DFT results

r²SCAN predicts that rhombohedral Rb2Th(BO3)2 (R-3m, no. 166) has a valence-band hole effective mass within the ab plane of 2.0 m_e and a c-axis hole mass mh,c of 45 m_e.